| formula | symmetry | functional | density of states within about 0.4 eV of the Fermi level [states/eV per atom] | spin polarisation near the Fermi level [%] | largest spin moment on one atom [μB] |
|---|---|---|---|---|---|
| triclinic Co₆PdPt₃Ni₄ | P1 | r2SCAN meta-GGA | 0.887 | -70.14 | 2.082 |